Computed values

4H-SiC in P63mc, Ag on Si's site, 4H polytype, charge -1, spin 1, on the hexagonal site of Si, about C3v symmetry, nucleus: Si with 4 C at 1.81 to 1.90 Å, 3.31 Å from the atom with the most spin, mean of 3 alike | DD-PBE0 on HSE06 geometries (remark: the isotropic part lacks core polarization) | ²⁹Si isotropic hyperfine coupling constant -4.37 MHz | ²⁹Si dipolar hyperfine coupling T (A∥ = a_iso + 2T) -0.49 MHz
c-silicon, Be_Si defect, charge -1, spin 1/2, about Cs symmetry, nucleus: Si with 4 Si at 2.36 to 2.37 Å, 3.91 Å from the atom with the most spin, mean of 2 alike | PBEsol on HSE06 geometries (remark: probably depends on the cell's size; the isotropic part lacks core polarization) | ²⁹Si isotropic hyperfine coupling constant -5.69 MHz | ²⁹Si dipolar hyperfine coupling T (A∥ = a_iso + 2T) -3.15 MHz